Calculated properties

rutile tin dioxide (P42/mnm), point defect Ni_Sn, charge -2, spin 1, about D2h symmetry, nucleus: Sn with 6 O at 2.01 to 2.09 Å, 3.68 Å from the atom with the most spin, mean of 4 alike / r2SCAN on HSE06 geometries (remark: the isotropic part lacks core polarization) / isotropic ¹¹⁹Sn hyperfine coupling constant A_iso -75.8 MHz / ¹¹⁹Sn dipolar hyperfine coupling T (A∥ = a_iso + 2T) -1.60 MHz
monoclinic hafnium oxide, Sn_Hf–Y_Hf pair, charge +1, spin 1, about C1 symmetry, nucleus: Sn with 6 O at 2.00 to 2.13 Å, part of the defect, 4.52 Å from the atom with the most spin / PBEsol on HSE06 geometries (remark: the isotropic part lacks core polarization) / isotropic ¹¹⁹Sn hyperfine coupling constant A_iso 46.7 MHz / ¹¹⁹Sn dipolar hyperfine coupling T (A∥ = a_iso + 2T) 1.48 MHz